Simulation summary

Within LAK, InS [P6₃/mmc] (remark: doubtful: it includes the strain energy of another functional's geometry) is found to have an energy relative to the Pnnm structure of 290.0 meV/atom.